Computed values

[GAM] ordered Hf0.5Zr1.5N (Cmmm), hafnium-site niobium, substitution level 1/4: ΔE_sub = 0.57 eV
[DFT-PBEsol] TiVMoCo (P4mm): mean density of states in a window of roughly ±0.2 eV centred on EF = 0.952 states/eV per atom, mean Fermi velocity ⟨vF⟩ = 2.213 10⁵ m/s
[DFT-r2SCAN] (11-20)-oriented Sc3HfSn2C2 surface (P3m1), 6.7 Å thick film: mean density of states in a window of roughly ±0.2 eV centred on EF = 0.438 states/eV per atom
[DFT-r2SCAN] tetragonal spinel GeCu2O4, copper-site manganese, substitution level 1/8 (remark: not the ground state): lattice constant a = 5.606 Å, lattice constant c = 9.577 Å, mean dopant–neighbour distance over the 4 closest atoms = 1.911 Å, lattice volume change on a per-atom basis = -0.295 %
[MS0] Zr4SnSiGe2 (Cm) (remark: doubtful: it includes the strain energy of another functional's geometry): enthalpy of mixing ΔH_mix from the Pmc21 end members Zr2SiGe and Zr2SnGe = 8.081 meV atom⁻¹
[optB88-vdW] FeCo6Pd2 (C2/m): magnetic moment per atom = 1.49 Bohr magnetons per atom
[DFT (LDA)] PbSnSSe (Pm), nanosheet, layer count 2 (remark: doubtful): electron affinity χ = 5.04 eV
[r2SCAN+D3(BJ)] InAlTe3 (R3m), sheet, 1 layer (remark: doubtful): electron work function = 5.40 eV
[PET-OMat-S (machine-learned potential)] (11-20)-oriented RbZnP surface (P6_3/mmc), 4.1 Å thick film: γ_surf = 0.29 J m⁻²
[r2SCAN+SOC] Hf2ZrPd9 (P4/mmm), neutral vacancy on the hafnium sublattice, supercell size: 24 atoms, reference: pure elements (remark: doubtful: it includes the strain energy of another functional's geometry): ΔEf = 3.76 eV
[DFT-PBEsol] Fe6MnCo2 (R-3): volumetric mass density = 8.573 g/cm3, mean nearest-neighbour (NN) spacing = 2.419 Å, lattice constant a = 6.844 Å, lattice constant c = 7.275 Å, mean interatomic distance between cobalt and its 8 nearest neighbouring atoms = 2.421 Å, mean interatomic distance between manganese and its 8 nearest neighbouring atoms = 2.422 Å
[DFT-PBEsol] (110)-oriented SrCa2Al surface (P4/mmm), 8.0 Å thick film: γ_surf = 0.54 J m⁻²
[DFT-r2SCAN] V12Ga3Sn (Pmmm): mean density of states in a window of roughly ±0.4 eV centred on EF = 1.282 states/eV per atom
[PET-OMAD-S (machine-learned potential)] Ba8SiGeBr8 (P-1): isotropic shear modulus μ (Hill approximation) = 6.26 GPa, VRH-averaged elastic modulus E = 16.03 GPa, highest Gamma-point phonon wavenumber of the calculated cell = 217.6 cm^-1, enthalpy of mixing ΔH_mix from the C2/m end members Ba4SiBr4 and Ba4GeBr4 = -0.181 meV atom⁻¹, Poisson's ratio (Hill) = 0.279, longitudinal sound velocity vl (polycrystalline) = 2.263 km/s
[DFT-PBEsol] PdNiP (P4/nmm) (remark: without LO-TO splitting): highest phonon wavenumber at q = 0 (without LO–TO splitting) = 414 cm^-1
[DFT-PBEsol] (110)-oriented Cr2Mn3Al surface (P4/mmm), 5.9 Å thick film (remark: doubtful): γ_surf = 3.00 J m⁻²